{"compound": "cubic Al₂Lu", "space_group": "Fd3̄m", "system": "complex of one Al atom on an Lu site and one Lu vacancy", "method": "RPBE", "remark": "the same calculation in r2SCAN missed its lab check on diffusion in compounds", "effective formation energy (stoichiometric crystal at 300 °C) [eV]": 3.24}
{"compound": "bare Cu(111) slab", "system": "reaction HfCp(NMe2)3 → C11H22HfN3* + H* (by C-H scission; HfCp(NMe2)3 = (cyclopentadienyl)tris(dimethylamido)hafnium) at a full inhibitor layer of pyridine (bound by pyridine → C5H4N* + ½ H2; 4.7 per nm²), lateral cell area 1.48 nm², under 10 Pa of gas", "method": "transition-state theory on r2SCAN+rVV10", "remark": "not checked against measurements; the inhibitors move aside, over an unknown barrier; with estimated vibrations", "Arrhenius activation energy of the reaction from the adsorbed state (250 °C) [eV]": 2.51, "log10 of the prefactor of the reaction from the adsorbed state in s⁻¹ (250 °C)": 12.7, "log10 of the rate constant of the reaction from the adsorbed state in s⁻¹ (250 °C)": -11.5, "log10 of the reaction probability per collision (250 °C)": -25.4}
{"compound": "DEA reaction of an isolated Ti(SH) molecule yielding Ti⁻ and neutral SH", "method": "ωB97M-V//ωB97X-D3(BJ)", "remark": "not checked against measurements", "thermochemical threshold energy at 0 K [eV]": 3.02}
{"compound": "a-InGaZnO₄ at a low density of 5.53 g/cm³", "system": "In atom (neighbours O at 2.01, 2.11, 2.17, 2.19 and 2.20 Å; nearest metal In at 3.13 Å; 2.55 Å from the defect) at interstitial H (charge +1; as a hydroxyl; nearest metals In at 2.5 Å, Zn at 2.6 Å, In at 2.6 Å, Zn at 2.7 Å and Ga at 2.9 Å)", "method": "HSE06 ΔSCF on r2SCAN geometries", "remark": "not checked against measurements; a learned potential made the glass; includes a lasting rearrangement of the glass; without the cell's charged background, about 0.2 eV higher per unit of positive charge", "core-level In 3d binding-energy shift (relative to its element's mean in the defect-free film) [eV]": 0.25}
{"compound": "surface dissociation step NH₂N* + * → NHN* + H* on Hf/N-terminated HfN(100)", "method": "r2SCAN+rVV10//rev-vdW-DF2", "remark": "not checked against measurements; the program warned about an electronic state", "reaction energy (each species adsorbed separately) [eV]": -0.68}
{"compound": "aqueous oxidation of the Si-Si bond of SiH2-SiH2 in the ring SiH2(SiH2)4 (a cluster model of amorphous silicon) by HO2⁻", "system": "1 M etchant, +3 explicit H2O, multi-step oxidation", "method": "PBE0-D3(BJ)/SMD//B3LYP-D4", "remark": "this method missed its lab check", "Gibbs energy barrier at 25 °C (largest rise from the reactants or any minimum reached first) [kJ/mol]": 45.0, "log10 of the Eyring rate per bond in s⁻¹ (25 °C, 1 mol/L of etchant)": 4.9}
{"compound": "Fe on S's site in free-standing monolayer 2H-MoS2", "method": "DFT-HSE06", "most stable charge with Fermi level in mid gap [e]": 0.00, "highest stable charge [e]": 1, "lowest stable charge [e]": -1}
{"compound": "N(CH₃)₂ transfer from adsorbed Al(N(CH₃)₂) to the W(110) surface leaving a bare Al adatom", "method": "rev-vdW-DF2", "remark": "this method puts whole depositions too far uphill", "reaction energy (each species adsorbed separately) [eV]": -0.13}
{"compound": "surface dissociation step CH₃CH(CH₃)NCCH₂* + * → CH₃C(CH₃)NCCH₂* + H* on Ni/Si-terminated NiSi(111)", "method": "rev-vdW-DF2", "remark": "this method missed its lab check", "activation barrier from the adsorbed reactant [eV]": 1.03, "energy of the transition state relative to the gas-phase reactant [eV]": -1.65}
{"compound": "V_N near the Si₃N₄/GaN interface on the polar faces of GaN", "system": "1.4 Å into the GaN from interface 1, the Ga face, (0001), of GaN against Si3N4, at a site bonded to 4 Ga, Fermi level at the VBM of GaN, against N2 molecules", "method": "DFT-r2SCAN", "remark": "one site in one model; not checked against measurements", "formation energy (charge +3) [eV]": 1.80, "formation energy (charge +2) [eV]": 1.73, "formation energy (charge +1) [eV]": 1.59, "formation energy (charge 0) [eV]": 3.96, "formation energy (charge -1) [eV]": 6.58}
{"compound": "layered hexagonal (held flat) AlN with Ca on 8.33% of the cation sites and Si on 8.33% of the cation sites", "system": "clamped to the wurtzite phase's (0001) plane at +2% biaxial strain, one quasi-random Al40Ca4Si4N48 cell", "method": "DFT-r2SCAN", "remark": "not checked against measurements", "energy relative to the wurtzite film [meV per formula unit]": 328.6}
{"compound": "alpha-quartz SiO2", "space_group": "P3221", "system": "Mg on Si's site next to a vacancy of O, charge +1, spin 1/2, about C1 symmetry, nucleus: O with 1 Si at 1.67 Å and 1 Mg at 1.96 Å, with the most spin", "method": "DFT-HSE06", "remark": "HSE06, which gave the structure, may spread the hole too far", "isotropic ¹⁷O hyperfine coupling a [MHz]": -44.9, "axial ¹⁷O hyperfine coupling b (A∥ = a + 2b) [MHz]": -126, "quadrupole coupling eQVzz/h of ¹⁷O [MHz]": -14.0, "field-gradient asymmetry η": 0.52, "net spin on the atom (in its Voronoi cell) [electrons]": 0.838, "net s spin on the atom (in its PAW sphere) [electrons]": 0.012}
{"compound": "wurtzite BeO", "system": "H on the O site (H_O)", "method": "r2SCAN with HSE06 band edges", "remark": "the carriers may be the host's own; a further charge may be stable; this method missed its lab check", "highest stable charge [e]": 1, "lowest stable charge [e]": -1}
{"compound": "Cl-terminated Si₀.₅Ge₀.₅(100)-(2×1) with one Cl per dimer atom", "system": "etch step (*Ge)SiCl3 → *GeCl + SiCl2(g) (SiCl2 leaving; once the site has reacted with 2 HCl), Si center with initial d(Si–Cl) = 2.03, 2.03, 2.04 Å and d(Si–Ge) = 2.43 Å, breaking both the 2.03 and 2.43 Å bonds, cell area 1.22 nm²", "method": "transition-state theory on rev-vdW-DF2//r2SCAN+rVV10", "remark": "r2SCAN+rVV10 missed its lab check on barriers; includes the strain of a crowded layer; one random arrangement of the alloy", "log10 of the rate constant of crossing the barrier in s⁻¹ (25 °C)": -13.5, "log10 of the rate constant of crossing the barrier in s⁻¹ (250 °C)": -1.8, "log10 of the rate constant of crossing the barrier in s⁻¹ (600 °C)": 4.4}
{"compound": "H/GaN(0001̄), with the reaction site excluded from the H coverage", "system": "reaction CH3* + H* → CH4(g) (recombinative desorption) at two neighbouring top atoms (N-CH3 and N-H), 75% H coverage of the top-layer atoms, lateral cell area 1.05 nm²", "method": "HSE06-D3(BJ)//r2SCAN+rVV10", "remark": "not checked against measurements; its electronic state is in doubt", "reaction energy (to the adsorbed products, before desorption) [eV]": 3.84, "desorption energy of the gaseous product [eV]": 0.22}
{"compound": "Ru(CH2CHCHCH)(PhEt) adsorbed on Ru(10-15)", "system": "PhEt: ethylbenzene", "method": "rev-vdW-DF2", "remark": "this method missed its lab check", "formation energy (against Ru(s), CH4(g) and H2(g)) [eV]": 7.55}